Within r²SCAN, a Li<sub>2</sub>SrBr<sub>4</sub>(100) slab [P4<sub>1</sub>22, no. 91] is found to have an E<sub>surf</sub> of 0.20 J m-2.

Within r²SCAN, CsRb<sub>2</sub>Sc<sub>2</sub>AlF<sub>12</sub> [P-1, no. 2] is found to have an average volume per atom of 17.2 Å^3/atom.

MnFe<sub>3</sub>Ge<sub>4</sub> [R3, no. 146] was studied in r²SCAN, where its largest atomic magnetic moment equals 3.06 μB, its volume magnetization μ<sub>0M</sub> equals 0.97 T, its absolute spin polarisation at the Fermi level equals 1 % and its lowest energy among non-FM spin configurations, referenced to FM equals 6 meV per magnetic atom.

Within r²SCAN, TaNb<sub>2</sub>Re<sub>3</sub> [P-3m1, no. 164] is found to have a K<sub>0</sub> of 284 GPa.

Within HSE, Sr<sub>16</sub>Ca<sub>8</sub>Ti<sub>23</sub>TeO<sub>72</sub> [P1, no. 1] is found to have a calculated E<sub>g</sub>^SOC of 1.99 eV.

GaAl2C [P63/mmc] was studied in r²SCAN, where its average volume per atom equals 13.3 Å^3/atom.

Within r²SCAN, a neutral O vacancy in Ba8ScHf3Ta4O24 [P4/mmm] is found to have a change in net magnetic moment per vacancy of 0.00 μB.

Hf<sub>5</sub>In<sub>2</sub>B<sub>8</sub> [C2/m, no. 12] was studied in r²SCAN, where its elongation of the equilibrium crystal habit equals 1.01, its Wulff shape flatness equals 7.97, its percentage of total facet area from the dominant form in the equilibrium morphology equals 81 %, its weighted surface energy γ̄ (Wulff shape) equals 0.71 J m-2 and its particle sphericity from the Wulff construction equals 0.49.